Computed values

LaN2(110) surface (Fm-3m, #225), 4.1 Å slab / LDA (remark: doubtful: the cells may differ in a second way, such as a distortion that only some of them made, so their differences needn't come from the stated change) / work function Φ: 3.3 eV